DFT results

gaseous Ru(allyl)I, name: (allyl)iodoruthenium
functional: PBE0-D3(BJ)//ωB97X-D3(BJ)
remark: not checked against measurements; a ground state's spin is unsure
adiabatic ionization energy: 7.79 eV

C (Fd-3m), Mo on C's site, neutral, 2 unpaired electrons, 1e20 defects/cm³
functional: PBEsol (partly with r²SCAN force constants) + T-matrix and Boltzmann transport
remark: the same calculation in r2SCAN missed its lab check; leaves out scattering by the defect's spin or reorientation; from a small supercell, whose images affect the defect strongly
lattice thermal conductivity at 200 K: 644 W/(m K)
lattice thermal conductivity at 400 K: 435 W/(m K)
lattice thermal conductivity at 600 K: 389 W/(m K)

surface reaction CH2NCCH_ads → CHCNCH_ads + H_ads on single-crystal Ru(10-11)
functional: r²SCAN+rVV10//rev-vdW-DF2
remark: not checked against measurements
reaction energy (each species adsorbed separately): 0.00 eV

interstitial O2 molecule in 1:1:4 amorphous In-Ga-Zn oxide (ratio In:Ga:Zn)
functional: DD-PBE0
remark: a learned potential made the glass; not checked against measurements, and a related check on crystals missed
standard deviation over sites beside voids of the transition level (0/-2): 0.13 eV
standard deviation over sites beside voids of the transition level (0/-1): 0.16 eV
standard deviation over sites beside voids of the transition level (-1/-2): 0.25 eV

clean (10-10)-oriented GaN surface, O atom (in C5H7O2; bonded to C, and to Ga of the surface; one of 2 alike) of reacted acetylacetone (enol) (split into C5H7O2 (on Ga) and H (on N)), adsorbate coverage of 1.01 per nm²
functional: HSE06 ΔSCF on r²SCAN+rVV10 geometries
remark: its lab check passed, but had no case like this; other products may be lower
core-level O 1s binding energy (from the vacuum level of the adsorbate-free surface, calibrated to one measured line): 536.61 eV

a-Al2O3 with an OH site density of 7.2 sites/nm², reaction O-H* + InCp → O-In* + CpH (InCp = (cyclopentadienyl)indium), 10 Pa gas pressure, 1.11 nm² cell
functional: transition-state theory on HSE06-D3(BJ)//r²SCAN+rVV10
remark: r2SCAN+rVV10 missed its lab check on sticking probabilities; one patch of a glass that a learned potential made; the slab has a lower form
log10 of the reverse rate constant in s⁻¹ (250 °C): 6.5
log10 of the reaction probability per collision (250 °C): -2.0

a-In-Zn-O (cation ratio In:Zn = 1:1), O atom (bonded to 1 In and 2 Zn; 2.63 Å from the defect) at an O vacancy holding one H (charge -1; as H on metal; the missing O was bonded to 2 In and 1 Zn; nearest metals In at 1.6 Å, In at 1.8 Å, Zn at 2.3 Å, In at 3.2 Å and In at 3.3 Å)
functional: HSE06 on r²SCAN geometries
remark: such values missed their lab check; a learned potential made the glass; the structure isn't a minimum in HSE06; it may ionize in a larger cell; metals trap two of the electrons, and in HSE06 such forms are almost never as stable as charge +1
quadrupole coupling C_Q of ¹⁷O: 4.20 MHz

the gas-phase dissociative electron attachment e⁻ + Bi(SH)3 → Bi(SH)2⁻ + SH
functional: CCSD(T)//ωB97X-D3(BJ)
remark: not checked against measurements
thermochemical threshold energy at 0 K: 0.25 eV